DFT results

HSE06 hybrid DFT gives the (011) surface of Mg2Mn(PO4)2 in P21/c (ending in O over Mg, O, P and O, from the bulk band edges) an ionization potential (IP) of 7.35 eV.
r2SCAN+U predicts that SnW₃P₆O₂₄ (1-11) in P1 (outermost layer 2 O, subsurface O, from the bulk band edges) has an ionization potential (IP) of 7.17 eV.
r2SCAN meta-GGA predicts that Zr₃SiO₈ (001) in I-42m (outermost layer 2 O, subsurface ZrSi, from the bulk band edges) has an ionization potential (IP) of 7.90 eV.
r2SCAN meta-GGA gives H-type La₂Si₂O₇ (100) (outermost layer O, subsurface Si, O, LaO, La, 6 O, LaSi, 2 Si and O, from the bulk band edges) an ionization potential (IP) of 7.42 eV.
r2SCAN+rVV10 predicts that SnPb₃Te₄ (111) in P4/mmm (outermost layer SnTe, subsurface PbTe, from the bulk band edges) has an ionization potential (IP) of 4.29 eV.
HSE06 hybrid DFT gives PdK₂As₂ (100) in Cmcm (outermost layer As, subsurface K₂Pd, from the bulk band edges) an ionization potential (IP) of 3.56 eV.
HSE06 hybrid DFT gives Mg₅Ca₂Si₈O₂₂F₂ (010) in C2/m (outermost layer a half-occupied layer of O, subsurface Ca, from the bulk band edges) an ionization potential (IP) of 8.59 eV.
r2SCAN meta-GGA predicts that SrLaO₄ (100) in Cm (outermost layer O, subsurface La, from the bulk band edges) has an ionization potential (IP) of 3.48 eV.
r2SCAN+rVV10 predicts that Cd₃HgTe₄ (110) in I-42m (outermost layer Cd₂Te₂, subsurface HgCdTe₂, from the bulk band edges) has an ionization potential (IP) of 5.36 eV.
r2SCAN meta-GGA predicts that the (10-1) surface of Ca2AlSbO6 in P21/c (ending in 2 O over O, from the bulk band edges) has an ionization potential (IP) of 6.86 eV.
r2SCAN meta-GGA gives RuLaBa₂O₆ (11-1) in C2/m (outermost layer O, subsurface LaRuO₂, from the bulk band edges) an ionization potential (IP) of 4.27 eV.
r2SCAN meta-GGA gives tetragonal trirutile Ta₂CrO₆ (001) (outermost layer a half-occupied layer of CrO₂, subsurface TaO₂, from the bulk band edges) an ionization potential (IP) of 4.42 eV.
r2SCAN meta-GGA predicts that PdBa₂O₃ (110) in Immm (outermost layer O, subsurface Ba₂PdO₂, from the bulk band edges) has an ionization potential (IP) of 4.44 eV.
r2SCAN+U predicts that MoHf₂O₆ (01-1) in P-1 (outermost layer O, subsurface O and Hf₂MoO₂, from the bulk band edges) has an ionization potential (IP) of 6.36 eV.
r2SCAN+rVV10 gives SnCdSbP (11-1) in Cc (outermost layer a half-occupied layer of Sb, subsurface Cd, from the bulk band edges) an ionization potential (IP) of 4.86 eV.
r2SCAN meta-GGA predicts that Cr₂ScRbO₈ (10-10) in P-3m1 (outermost layer O (out of CrO₂), subsurface CrO (out of CrO₂) and 2 O, from the bulk band edges) has an ionization potential (IP) of 9.03 eV.
r2SCAN+rVV10 predicts that the (100) surface of MgCd3Te4 in Amm2 (ending in MgCdTe2 over Cd2Te2, from the bulk band edges) has an ionization potential (IP) of 5.61 eV.
r2SCAN+U predicts that CoMgSrF₆ (10-10) in P-31c (outermost layer Co (out of MgCo), subsurface a half-occupied layer of F, a half-occupied layer of F, Mg (out of MgCo) and Sr₂F₄, from the bulk band edges) has an ionization potential (IP) of 6.11 eV.
HSE06 hybrid DFT predicts that melilite-type V₂ZnNa₂O₇ (001) (outermost layer 2 Na, subsurface 2 O, from the bulk band edges) has an ionization potential (IP) of 6.55 eV.
HSE06 hybrid DFT predicts that Cd₂Hg₂MgSe₅ (1110) in I-4m2 (outermost layer Cd2Hg2MgSe5, subsurface Cd2Hg2MgSe5, from the bulk band edges) has an ionization potential (IP) of 6.01 eV.
HSE06 hybrid DFT predicts that gamma-MnO₂ (001) in C2/m (outermost layer O, subsurface Mn, from the bulk band edges) has an ionization potential (IP) of 8.76 eV.
r2SCAN meta-GGA predicts that Bi₂Se₃O₉ (10-1) in P2₁/c (outermost layer O, subsurface O and 2 Se, from the bulk band edges) has an ionization potential (IP) of 6.76 eV.
HSE06 hybrid DFT gives CrAlZnS₄ (101) in Imma (outermost layer a half-occupied layer of Al, subsurface Zn, from the bulk band edges) an ionization potential (IP) of 5.69 eV.
r2SCAN meta-GGA predicts that triclinic V₂Sr₂O₇ (001) (outermost layer O, subsurface SrO₃, from the bulk band edges) has an ionization potential (IP) of 6.69 eV.